| formula | space group | system | functional | computed energy band gap [eV] |
|---|---|---|---|---|
| Ba₆O₅F(010) surface | C2/m | d_slab = 17.4 Å | DFT-HSE06 | 0.00 |